DFT results

Formula & Symmetry & Functional & Formation energy from the elements [eV atom⁻¹] & experiment \\
\hline
La4 O1 Zn2 & No. 139 & DFT (r2SCAN) & -1.04 & - \\
Nb6 O16 Sr1 & No. 38 & hybrid DFT (HSE06) & -2.81 & - \\
Cr3 N2 & No. 167 & DFT (r2SCAN) & -0.46 & - \\
indium disilicate & No. 12 & DFT (r2SCAN) & -2.51 & - \\
H4 Se1 Sm2 & No. 166 & HSE06+D3 & -1.18 & - \\
MgTa2O6 & P42/mnm & r2SCANh & -3.15 & - \\
Mg4 Se5 Zn1 & No. 160 & DFT (r2SCAN) & -1.33 & - \\
As1 Te1 Ti1 & No. 71 & DFT (r2SCAN) & -0.76 & - \\
Ru2Ge3 & P-4c2 & DFT (r2SCAN) & -0.32 & - \\
In2 Mg1 O6 Sn1 & No. 146 & DFT (r2SCAN) & -2.07 & - \\
Mg4Ti3O10 & Pbca & hybrid DFT (HSE06) & -2.99 & - \\
MgSO4 & Cmcm & r2SCAN+U+rVV10 & -2.21 & formation enthalpy = -1284.9 kJ/mol (298 K) \\
In2 P1 Sb1 & No. 122 & r2SCAN+rVV10 & -0.26 & - \\
TiW7 & P4/mmm & DFT (r2SCAN) & -0.07 & - \\
cubic spinel cadmium chromite & - & DFT (r2SCAN) & -2.13 & - \\
Gd4Te7 & Pban & DFT (r2SCAN) & -1.48 & - \\
Ga2 S5 Sn2 & No. 33 & DFT (r2SCAN) & -0.69 & - \\
Al1 C1 Nb1 Ti1 & No. 164 & DFT (r2SCAN) & -0.70 & - \\
ZrCuSiAs-type LaZnAsO & P4/nmm & hybrid DFT (HSE06) & -2.01 & - \\
Cd5 S1 Te4 & No. 156 & r2SCAN+rVV10 & -0.54 & - \\
Ge3 Se4 & No. 12 & DFT (r2SCAN) & -0.14 & - \\
P1 Pd3 & No. 62 & DFT (r2SCAN) & -0.51 & - \\
I3 Ru1 Y3 & No. 11 & DFT (r2SCAN) & -1.15 & - \\
orthorhombic indium monosulfide & No. 58 & r2SCAN+U+rVV10 & -0.71 & formation enthalpy = -140.6 kJ/mol (298 K) \\